Calculated properties

Sr3GeO5 in P-43m, #215, 20 GPa | r2SCAN | volume: 14 Å³ per atom
Zn2Cd2SeTe3 in Amm2, #38 | r2SCAN (remark: doubtful) | static dielectric constant: 11